Relaxed structures from a DFT study of Ti on W's site in free-standing monolayer WSe2 (2H) under 2% biaxial tension

They can include metastable forms and reference structures, such as a clean host or a free molecule. Learned potentials proposed many of the starting structures, and made any amorphous part.

A slab (Se72TiW35, charge -2), relaxed in HSE06:
108
Lattice="20.1177 0 0 -10.0589 17.4225 0 0 0 19" pbc="T T F"
Se 3.351 1.933 7.867
Se 6.706 1.932 7.866
Se 10.059 1.934 7.864
Se 13.413 1.932 7.865
Se 16.768 1.934 7.865
Se 0 1.951 7.869
Se 5.025 4.84 7.866
Se 8.381 4.839 7.865
Se 11.737 4.839 7.864
Se 15.092 4.841 7.865
Se -1.677 4.851 7.859
Se 1.676 4.85 7.859
Se -3.351 7.749 7.861
Se 0 7.748 7.863
Se 3.35 7.748 7.861
Se 6.703 7.744 7.864
Se 10.058 7.745 7.864
Se 13.413 7.745 7.864
Se -5.024 10.646 7.861
Se -1.674 10.648 7.861
Se 1.674 10.647 7.861
Se 5.023 10.645 7.861
Se 8.379 10.65 7.865
Se 11.737 10.65 7.866
Se -6.695 13.544 7.859
Se -3.348 13.548 7.863
Se 0 13.548 7.861
Se 3.349 13.548 7.862
Se 6.696 13.545 7.858
Se 10.06 13.555 7.866
Se -8.366 16.447 7.869
Se -5.017 16.449 7.859
Se -1.672 16.45 7.861
Se 1.673 16.45 7.86
Se 5.02 16.449 7.858
Se 8.37 16.447 7.869
Ti 0.002 0 9.5
W 16.735 -0.002 9.499
W -1.69 2.931 9.5
W 1.691 2.93 9.5
W 5.029 2.902 9.501
W 8.384 2.902 9.5
W 11.735 2.902 9.499
W 15.09 2.903 9.499
W -3.35 5.82 9.5
W 0 5.817 9.5
W 3.348 5.819 9.501
W 6.704 5.808 9.5
W 10.059 5.808 9.5
W 13.413 5.809 9.5
W -5.026 8.714 9.5
W -1.676 8.717 9.5
W 1.675 8.716 9.5
W 5.025 8.713 9.5
W 8.38 8.712 9.5
W 11.737 8.712 9.5
W -6.693 11.612 9.5
W -3.347 11.612 9.5
W 0 11.614 9.5
W 3.348 11.612 9.499
W 6.692 11.612 9.5
W 10.058 11.617 9.5
W -8.365 14.493 9.5
W -5.02 14.513 9.501
W -1.671 14.515 9.5
W 1.672 14.515 9.499
W 5.021 14.514 9.499
W 8.366 14.492 9.5
W -6.673 17.421 9.501
W -3.343 17.413 9.5
W 0.001 17.418 9.5
W 3.344 17.413 9.499
Se 3.351 1.933 11.135
Se 6.706 1.932 11.135
Se 10.06 1.933 11.136
Se 13.413 1.932 11.134
Se 16.768 1.934 11.133
Se 0 1.951 11.131
Se 5.025 4.84 11.135
Se 8.381 4.839 11.136
Se 11.737 4.839 11.135
Se 15.092 4.841 11.134
Se -1.678 4.851 11.141
Se 1.676 4.85 11.142
Se -3.351 7.749 11.139
Se 0 7.748 11.137
Se 3.35 7.748 11.139
Se 6.703 7.744 11.136
Se 10.059 7.745 11.136
Se 13.414 7.745 11.136
Se -5.024 10.646 11.139
Se -1.674 10.648 11.139
Se 1.675 10.648 11.138
Se 5.023 10.646 11.139
Se 8.379 10.65 11.135
Se 11.737 10.65 11.135
Se -6.695 13.544 11.142
Se -3.347 13.547 11.138
Se 0.001 13.548 11.138
Se 3.349 13.548 11.137
Se 6.696 13.545 11.14
Se 10.059 13.555 11.134
Se -8.367 16.447 11.132
Se -5.017 16.449 11.142
Se -1.671 16.45 11.139
Se 1.673 16.45 11.138
Se 5.019 16.449 11.14
Se 8.37 16.446 11.13

A slab (Se72TiW35, charge +1, net moment 3 μB), relaxed in rev-vdW-DF2:
108
Lattice="20.2228 0 0 -10.1114 17.5135 0 0 0 19" pbc="T T F"
Se 6.745 1.947 7.842
Se 10.111 1.947 7.837
Se 13.478 1.947 7.841
Se -1.692 4.9 7.831
Se 1.691 4.9 7.831
Se 5.059 4.867 7.842
Se 8.427 4.865 7.841
Se 11.795 4.865 7.841
Se 15.164 4.867 7.841
Se -3.373 7.792 7.839
Se 0 7.795 7.84
Se 3.373 7.792 7.839
Se 6.742 7.783 7.838
Se 10.111 7.783 7.841
Se 13.481 7.783 7.837
Se -5.049 10.696 7.839
Se -1.682 10.704 7.836
Se 1.683 10.704 7.837
Se 5.05 10.696 7.839
Se 8.426 10.699 7.842
Se 11.797 10.699 7.842
Se -6.713 13.598 7.831
Se -3.36 13.615 7.841
Se 0 13.618 7.836
Se 3.361 13.615 7.84
Se 6.714 13.598 7.831
Se -5.022 16.528 7.831
Se -1.677 16.538 7.839
Se 1.676 16.538 7.838
Se 5.022 16.528 7.831
Se 3.366 1.943 7.852
Se 16.857 1.943 7.85
Se 0 1.986 7.863
Se 10.113 13.628 7.851
Se -8.39 16.519 7.863
Se 8.39 16.52 7.863
Ti 0 -0.001 9.501
W 6.754 -0.002 9.5
W 10.111 0.002 9.499
W 13.468 -0.001 9.499
W 5.055 2.918 9.501
W 8.43 2.918 9.5
W 11.793 2.918 9.499
W 15.168 2.918 9.499
W -1.694 2.978 9.5
W 1.694 2.979 9.5
W -3.376 5.85 9.499
W 3.376 5.849 9.5
W 6.742 5.841 9.5
W 10.111 5.837 9.5
W 13.48 5.842 9.499
W 0 5.851 9.5
W -1.687 8.764 9.499
W 1.687 8.764 9.5
W 5.058 8.755 9.5
W 8.423 8.754 9.5
W 11.799 8.753 9.5
W 15.165 8.755 9.499
W -6.733 11.665 9.5
W -3.364 11.67 9.499
W 0 11.675 9.499
W 3.365 11.67 9.499
W 6.733 11.664 9.5
W 10.111 11.677 9.5
W -8.378 14.556 9.5
W -5.044 14.588 9.5
W -1.677 14.592 9.499
W 1.678 14.592 9.499
W 5.044 14.588 9.499
W 8.38 14.556 9.5
W -6.685 17.49 9.501
W 6.684 17.491 9.5
Se 3.365 1.943 11.149
Se 16.857 1.943 11.149
Se 0 1.986 11.138
Se 10.112 13.627 11.15
Se -8.39 16.519 11.139
Se 8.39 16.519 11.137
Se 6.745 1.947 11.159
Se 10.112 1.947 11.162
Se 13.478 1.947 11.158
Se -1.692 4.9 11.168
Se 1.691 4.901 11.169
Se 5.059 4.867 11.159
Se 8.427 4.865 11.159
Se 11.796 4.865 11.158
Se 15.164 4.867 11.158
Se -3.373 7.792 11.16
Se 0 7.796 11.159
Se 3.372 7.792 11.161
Se 6.742 7.783 11.162
Se 10.111 7.783 11.158
Se 13.481 7.783 11.162
Se -5.049 10.696 11.16
Se -1.682 10.704 11.162
Se 1.683 10.704 11.162
Se 5.049 10.696 11.16
Se 8.425 10.699 11.158
Se 11.797 10.698 11.158
Se -6.712 13.597 11.169
Se -3.359 13.615 11.159
Se 0 13.618 11.162
Se 3.36 13.616 11.158
Se 6.714 13.598 11.168
Se -5.021 16.528 11.169
Se -1.676 16.538 11.16
Se 1.676 16.538 11.16
Se 5.021 16.528 11.168

A slab (Se72TiW35, net moment 2 μB), relaxed in rev-vdW-DF2:
108
Lattice="20.2228 0 0 -10.1114 17.5135 0 0 0 19" pbc="T T F"
Se 6.741 1.947 7.845
Se 10.113 1.947 7.841
Se 13.478 1.945 7.844
Se 16.846 1.949 7.837
Se -1.692 4.883 7.846
Se 1.689 4.9 7.834
Se 5.057 4.867 7.841
Se 8.426 4.864 7.843
Se 11.795 4.866 7.841
Se 15.166 4.869 7.844
Se -3.372 7.792 7.837
Se -0.001 7.796 7.839
Se 3.371 7.791 7.842
Se 6.74 7.784 7.841
Se 10.112 7.784 7.843
Se 13.482 7.782 7.841
Se -5.048 10.696 7.84
Se -1.682 10.702 7.84
Se 1.682 10.705 7.839
Se 5.05 10.698 7.842
Se 8.425 10.7 7.841
Se 11.796 10.703 7.844
Se -6.709 13.597 7.828
Se -3.36 13.616 7.843
Se 0.002 13.619 7.84
Se 3.359 13.616 7.84
Se 6.711 13.6 7.832
Se -5.019 16.526 7.829
Se -1.675 16.537 7.84
Se 1.677 16.537 7.837
Se 5.036 16.537 7.846
Se 3.363 1.939 7.855
Se 0.004 1.984 7.857
Se 10.114 13.634 7.857
Se -8.393 16.521 7.872
Se 8.395 16.518 7.858
W 10.113 0 9.5
W 16.826 0.009 9.5
Ti 20.203 0.011 9.5
W 5.051 2.922 9.5
W 8.429 2.917 9.5
W 11.795 2.922 9.5
W 15.168 2.919 9.5
W 18.518 2.935 9.5
W 1.682 2.976 9.5
W 3.376 5.847 9.5
W 6.741 5.84 9.5
W 10.111 5.838 9.5
W 13.479 5.838 9.5
W -3.377 5.857 9.5
W 0.003 5.857 9.5
W -5.055 8.756 9.5
W -1.687 8.761 9.5
W 1.684 8.765 9.5
W 5.055 8.757 9.5
W 8.424 8.756 9.5
W 11.8 8.756 9.5
W -6.73 11.667 9.5
W -3.364 11.67 9.5
W -0.001 11.676 9.5
W 3.362 11.673 9.5
W 6.735 11.667 9.5
W 10.107 11.678 9.5
W -8.366 14.551 9.5
W -5.046 14.588 9.5
W -1.677 14.592 9.5
W 1.681 14.594 9.5
W 5.041 14.582 9.5
W 8.371 14.567 9.5
W -6.675 17.487 9.5
W -3.356 17.508 9.5
W 3.351 17.509 9.5
Se 3.362 1.939 11.145
Se 0.004 1.984 11.142
Se 10.113 13.634 11.143
Se -8.392 16.52 11.128
Se 8.395 16.518 11.142
Se 6.741 1.947 11.155
Se 10.113 1.947 11.158
Se 13.478 1.945 11.156
Se 16.846 1.949 11.163
Se -1.692 4.883 11.154
Se 1.689 4.9 11.166
Se 5.057 4.867 11.159
Se 8.426 4.864 11.157
Se 11.795 4.866 11.159
Se 15.166 4.869 11.156
Se -3.372 7.792 11.162
Se -0.001 7.796 11.16
Se 3.371 7.791 11.158
Se 6.74 7.784 11.159
Se 10.112 7.784 11.156
Se 13.482 7.782 11.158
Se -5.048 10.696 11.159
Se -1.683 10.702 11.16
Se 1.682 10.705 11.161
Se 5.05 10.698 11.158
Se 8.425 10.7 11.159
Se 11.796 10.702 11.155
Se -6.709 13.596 11.172
Se -3.36 13.616 11.157
Se 0.002 13.619 11.16
Se 3.359 13.616 11.16
Se 6.711 13.6 11.168
Se -5.019 16.526 11.171
Se -1.675 16.537 11.16
Se 1.677 16.537 11.162
Se 5.036 16.537 11.154

A slab (Se72TiW35, charge -1, net moment 1 μB), relaxed in rev-vdW-DF2:
108
Lattice="20.2228 0 0 -10.1114 17.5135 0 0 0 19" pbc="T T F"
Se 3.365 1.942 7.849
Se 6.741 1.944 7.845
Se 10.111 1.946 7.844
Se 13.481 1.945 7.845
Se 16.858 1.943 7.848
Se -1.69 4.893 7.84
Se 1.689 4.893 7.84
Se 5.054 4.865 7.845
Se 8.426 4.865 7.844
Se 11.797 4.865 7.844
Se 15.168 4.866 7.845
Se -3.371 7.793 7.841
Se 0 7.796 7.842
Se 3.371 7.792 7.841
Se 6.74 7.784 7.844
Se 10.111 7.784 7.844
Se 13.482 7.784 7.844
Se -5.048 10.698 7.841
Se -1.682 10.704 7.841
Se 1.683 10.704 7.841
Se 5.048 10.698 7.84
Se 8.425 10.704 7.845
Se 11.798 10.703 7.845
Se -6.717 13.603 7.839
Se -3.359 13.615 7.842
Se 0.001 13.618 7.841
Se 3.36 13.615 7.841
Se 6.719 13.604 7.839
Se 10.112 13.629 7.849
Se -5.028 16.529 7.84
Se -1.677 16.536 7.841
Se 1.677 16.536 7.841
Se 5.029 16.53 7.84
Se 0 1.983 7.863
Se -8.394 16.522 7.864
Se 8.394 16.523 7.863
Ti -0.002 0.001 9.499
W 5.053 2.916 9.5
W 8.427 2.918 9.501
W 11.796 2.918 9.5
W 15.171 2.917 9.5
W -1.695 2.961 9.5
W 1.694 2.961 9.5
W 6.74 5.839 9.5
W 10.111 5.838 9.501
W 13.482 5.839 9.5
W -3.374 5.855 9.5
W 0 5.858 9.5
W 3.373 5.854 9.5
W -5.053 8.758 9.501
W -1.685 8.764 9.501
W 1.685 8.764 9.5
W 5.053 8.758 9.5
W 8.425 8.757 9.5
W 11.797 8.757 9.5
W -6.727 11.665 9.5
W -3.364 11.672 9.501
W 0 11.675 9.501
W 3.365 11.672 9.5
W 6.728 11.666 9.5
W 10.112 11.68 9.5
W -8.392 14.565 9.5
W -5.038 14.584 9.5
W -1.678 14.591 9.501
W 1.679 14.591 9.5
W 5.039 14.584 9.5
W 8.394 14.566 9.499
W -6.698 17.499 9.5
W -3.355 17.507 9.5
W 0 17.511 9.501
W 3.354 17.508 9.5
W 6.7 17.501 9.499
Se -0.001 1.982 11.136
Se -8.394 16.522 11.135
Se 8.394 16.523 11.136
Se 3.365 1.942 11.151
Se 6.741 1.944 11.156
Se 10.111 1.946 11.157
Se 13.482 1.945 11.155
Se 16.858 1.942 11.151
Se -1.69 4.893 11.16
Se 1.689 4.892 11.161
Se 5.054 4.865 11.155
Se 8.426 4.865 11.157
Se 11.797 4.865 11.157
Se 15.168 4.865 11.155
Se -3.371 7.792 11.16
Se 0 7.796 11.159
Se 3.371 7.792 11.16
Se 6.74 7.784 11.157
Se 10.111 7.784 11.157
Se 13.482 7.784 11.157
Se -5.048 10.698 11.16
Se -1.682 10.704 11.16
Se 1.683 10.704 11.16
Se 5.049 10.698 11.16
Se 8.425 10.704 11.155
Se 11.798 10.704 11.155
Se -6.718 13.604 11.161
Se -3.359 13.615 11.159
Se 0.001 13.618 11.16
Se 3.36 13.615 11.159
Se 6.719 13.604 11.16
Se 10.112 13.629 11.15
Se -5.029 16.529 11.161
Se -1.677 16.536 11.16
Se 1.678 16.537 11.16
Se 5.029 16.53 11.16

A slab (Se72TiW35, charge -2), relaxed in rev-vdW-DF2:
108
Lattice="20.2228 0 0 -10.1114 17.5135 0 0 0 19" pbc="T T F"
Se 3.364 1.942 7.849
Se 6.739 1.941 7.847
Se 10.112 1.943 7.845
Se 13.485 1.941 7.845
Se 16.86 1.942 7.848
Se 0.001 1.962 7.849
Se -1.684 4.879 7.838
Se 1.684 4.878 7.84
Se 5.05 4.864 7.847
Se 8.424 4.864 7.846
Se 11.799 4.864 7.845
Se 15.173 4.865 7.846
Se -3.368 7.79 7.841
Se 0 7.79 7.843
Se 3.367 7.789 7.842
Se 6.738 7.785 7.846
Se 10.111 7.786 7.845
Se 13.485 7.786 7.845
Se -5.049 10.702 7.842
Se -1.683 10.704 7.841
Se 1.683 10.704 7.841
Se 5.049 10.702 7.841
Se 8.423 10.708 7.846
Se 11.799 10.708 7.847
Se -6.729 13.616 7.84
Se -3.365 13.618 7.843
Se 0 13.618 7.841
Se 3.365 13.618 7.842
Se 6.73 13.616 7.838
Se 10.113 13.629 7.848
Se -8.412 16.533 7.85
Se -5.045 16.534 7.839
Se -1.682 16.535 7.842
Se 1.681 16.535 7.841
Se 5.045 16.533 7.838
Se 8.412 16.532 7.85
Ti 0 0.001 9.5
W -1.692 2.948 9.499
W 1.694 2.947 9.501
W 5.053 2.916 9.501
W 8.427 2.915 9.5
W 11.798 2.916 9.499
W 15.172 2.917 9.499
W 3.365 5.85 9.501
W 6.737 5.839 9.501
W 10.111 5.838 9.5
W 13.485 5.839 9.499
W -3.365 5.851 9.499
W 0 5.85 9.5
W -5.05 8.76 9.5
W -1.684 8.763 9.5
W 1.683 8.763 9.5
W 5.05 8.76 9.5
W 8.424 8.759 9.5
W 11.799 8.759 9.5
W -6.727 11.674 9.5
W -3.364 11.673 9.5
W 0 11.675 9.499
W 3.365 11.673 9.499
W 6.726 11.674 9.5
W 10.111 11.681 9.5
W -8.406 14.573 9.5
W -5.045 14.589 9.501
W -1.68 14.59 9.5
W 1.68 14.59 9.499
W 5.045 14.589 9.499
W 8.407 14.572 9.499
W -6.711 17.506 9.501
W -3.362 17.502 9.501
W 0 17.507 9.5
W 3.362 17.502 9.499
W 6.71 17.505 9.499
Se 8.413 16.532 11.149
Se 3.364 1.942 11.152
Se 6.739 1.941 11.154
Se 10.112 1.942 11.155
Se 13.485 1.941 11.152
Se 16.86 1.943 11.15
Se 0 1.962 11.151
Se -1.685 4.878 11.161
Se 1.684 4.878 11.162
Se 5.05 4.864 11.155
Se 8.425 4.864 11.154
Se 11.799 4.864 11.154
Se 15.172 4.865 11.153
Se -3.368 7.79 11.158
Se 0 7.791 11.157
Se 3.367 7.789 11.158
Se 6.738 7.786 11.155
Se 10.111 7.786 11.154
Se 13.485 7.786 11.154
Se -5.049 10.702 11.158
Se -1.682 10.704 11.158
Se 1.683 10.704 11.158
Se 5.049 10.702 11.158
Se 8.423 10.708 11.153
Se 11.799 10.707 11.153
Se -6.729 13.615 11.162
Se -3.364 13.618 11.157
Se 0.001 13.618 11.158
Se 3.365 13.618 11.156
Se 6.73 13.616 11.16
Se 10.112 13.629 11.153
Se -8.412 16.533 11.151
Se -5.045 16.534 11.162
Se -1.681 16.535 11.158
Se 1.681 16.535 11.157
Se 5.044 16.533 11.161
